DFT results

1. Y8Ge3AsS4 [No. 166]: r2SCAN plasma frequency 2.91 eV, √⟨v_F²⟩ 6.80 ×10⁵ m/s, ρ0 × λ 40.3 ×10⁻¹⁶ Ω m², lowest plasma frequency ωp 2.85 eV, ωp,max 2.93 eV, ρλ product along the best axis 39.2 ×10⁻¹⁶ Ω m²
2. SrNi4P2 [No. 166]: r2SCAN plasma frequency 4.34 eV, √⟨v_F²⟩ 4.51 ×10⁵ m/s, ρ0 × λ 12.8 ×10⁻¹⁶ Ω m², lowest plasma frequency ωp 0.80 eV, ωp,max 5.29 eV, ρλ product along the best axis 8.76 ×10⁻¹⁶ Ω m²
3. GdY2Mg3Pd2Ag [No. 38]: r2SCAN plasma frequency 2.62 eV, √⟨v_F²⟩ 2.89 ×10⁵ m/s, ρ0 × λ 22.5 ×10⁻¹⁶ Ω m², lowest plasma frequency ωp 2.12 eV, ωp,max 3.31 eV, ρλ product along the best axis 14.8 ×10⁻¹⁶ Ω m²
4. NbSn2 [No. 70]: r2SCAN plasma frequency 3.18 eV, √⟨v_F²⟩ 4.09 ×10⁵ m/s, ρ0 × λ 21.6 ×10⁻¹⁶ Ω m², lowest plasma frequency ωp 2.91 eV, ωp,max 3.52 eV, ρλ product along the best axis 17.2 ×10⁻¹⁶ Ω m²
5. Au5GeBi [P4/mmm]: r2SCAN plasma frequency 5.42 eV, √⟨v_F²⟩ 7.34 ×10⁵ m/s, ρ0 × λ 13.2 ×10⁻¹⁶ Ω m², lowest plasma frequency ωp 4.81 eV, ωp,max 5.70 eV, ρλ product along the best axis 12.0 ×10⁻¹⁶ Ω m²
6. Fe2Pd9Sn [No. 123]: r2SCAN plasma frequency 3.83 eV, √⟨v_F²⟩ 4.35 ×10⁵ m/s, ρ0 × λ 18.1 ×10⁻¹⁶ Ω m², lowest plasma frequency ωp 3.73 eV, ωp,max 3.87 eV, ρλ product along the best axis 17.9 ×10⁻¹⁶ Ω m²
7. Mg3Rh4Si [No. 166]: r2SCAN plasma frequency 5.49 eV, √⟨v_F²⟩ 7.38 ×10⁵ m/s, ρ0 × λ 12.4 ×10⁻¹⁶ Ω m², lowest plasma frequency ωp 5.30 eV, ωp,max 5.58 eV, ρλ product along the best axis 12.0 ×10⁻¹⁶ Ω m²
8. Y2In2Al [No. 127]: r2SCAN plasma frequency 3.51 eV, √⟨v_F²⟩ 5.23 ×10⁵ m/s, ρ0 × λ 21.9 ×10⁻¹⁶ Ω m², lowest plasma frequency ωp 3.32 eV, ωp,max 3.60 eV, ρλ product along the best axis 21.7 ×10⁻¹⁶ Ω m²